Computed values

With TASK, we obtain for the F-decorated V_O near the interface between the (100) face of orthorhombic Hf0.5Zr0.5O2 and amorphous SiO2 (in the amorphous SiO2, 5.7 Å away from interface 1) (remark: one site in one model; one charge is only metastable; the same calculation in HSE06 missed its lab check) a CTL (0/-1) relative to the o-Hf0.5Zr0.5O2 VBM of 5.29 eV.